Computed values

TlHgO (C2/m, monoclinic) by r2SCAN+rVV10 -> energy of formation -0.50 eV/atom
AgCu3Ge4O12 (P2/m, monoclinic) by r2SCAN meta-GGA -> energy of formation -1.28 eV/atom
Li5CuO3 (P2/m, monoclinic) by r2SCANh -> energy of formation -1.70 eV/atom
Cs3PdAu (Pnma, orthorhombic) by DFT (PBE) -> energy of formation -0.08 eV/atom
Ba7CaYFe (R-3m, rhombohedral) by r2SCAN meta-GGA -> energy of formation 0.06 eV/atom
BaSc(BO3)(CO3) (R3c, rhombohedral) by r2SCAN meta-GGA -> energy of formation -2.84 eV/atom
TaHS2 (P3m1, trigonal) by DFT (PBE) -> energy of formation -0.71 eV/atom
K2MnCrO4 (I-4, tetragonal) by r2SCAN meta-GGA -> energy of formation -2.00 eV/atom